DFT results

| Formula | Case | Theory | net magnetization [μB/atom] |
|---|---|---|---|
| D019 Ni3In | external pressure of 12 GPa | hybrid DFT (HSE06) | 0.40 |